DFT results

When SnSi2N4 [Pm, no. 6] is calculated with r2SCAN (remark: doubtful), the hole mass (harmonic mean over directions) is 1.692 m_e. When Fe substituting for Al in gamma′-Ni3Al [Pm-3m] (25% Fe) is calculated with PBEsol, the density of states within about 0.4 eV of the Fermi level is 0.872 states/eV per atom, the spin polarisation near the Fermi level is -27.39 %, the net spin moment of the cell is 6.952 μB and the largest spin moment on one atom is 2.837 μB. We ran PET-OMAD-S+D3(BJ) (machine-learned potential) on In3Al3PAs5 [P1, no. 1] and found that its longitudinal speed of sound in a polycrystal is 4.740 km/s, its transverse speed of sound in a polycrystal is 2.518 km/s and its elastic Debye temperature is 289.7 K. We ran r2SCAN on a neutral lanthanum vacancy (VLa) (13-fold site) in Ni3La4Sb8 [P-4m2, no. 115] (30-atom cell) and found that its density of states within about 0.4 eV of the Fermi level is 0.563 states/eV per atom. When the (110) surface of NbHf2CN2 [I4mm, no. 107] (4.5 Å film) is calculated with HSE06, the computed band gap is 0.00 eV. We ran r2SCAN on a fluorine dopant on a carbon site (F_C) in GaV2C MAX phase (1 in 8) and found that its density of states within about 0.4 eV of the Fermi level is 0.602 states/eV per atom. We ran r2SCAN on a neutral Cu interstitial in SrSiV2O8 [P-3] (36-atom cell) and found that its net spin moment of the cell is 1 μB. When Re substituting for W in UWC2 [Pnma] (12.5% Re) is calculated with r2SCAN, the density of states within about 0.4 eV of the Fermi level is 0.978 states/eV per atom. We ran AM05 on the (100) surface of SnPb4Se5 [Immm, no. 71] (4.3 Å film) and found that its ionization potential is 4.56 eV. When a neutral hydrogen vacancy (VH) in H2Ti6O13 [C2/m, no. 12] (42-atom cell) is calculated with PBEsol, the net spin moment of the cell is 1 μB and the largest spin moment on one atom is 0.134 μB. We ran PET-OMAD-S (machine-learned potential) on AlPd2Pt [I4/mcm, no. 140] and found that its shear modulus (Hill average) is 50.59 GPa, its Young's modulus (Hill average) is 139.5 GPa, its elastic constant C11 is 305.5 GPa, its elastic constant C12 is 104.0 GPa, its elastic constant C13 is 165.7 GPa and its elastic constant C33 is 235.9 GPa. When the (101) surface of RhNb [P4/mmm, no. 123] (4.6 Å film) is calculated with r²SCAN+D3(BJ) (remark: doubtful: the cells may differ in a second way, such as a distortion that only some of them made, so their differences needn't come from the stated change), the density of states within about 0.2 eV of the Fermi level is 1.167 states/eV per atom. When a mercury dopant on a zinc site (HgZn) in InZnPt2Sr [I-4m2, no. 119] (1 in 5) is calculated with r²SCAN+SOC, the density of states within about 0.4 eV of the Fermi level is 0.422 states/eV per atom. When a neutral gallium vacancy (VGa) (next to 2 Ga) in AlGa3La3 [P-1, no. 2] (28-atom cell, from the pure elements) is calculated with PBEsol, the formation energy is 2.19 eV. We ran SevenNet-l3i5 (machine-learned potential) on the (101) surface of Ir3Si [I4/mcm, no. 140] (4.4 Å film) and found that its surface energy is 2.09 J/m2. When the (111) surface of Mg2C [Fm-3m] (9.4 Å film) is calculated with BEEF-vdW, the electron affinity is 2.72 eV.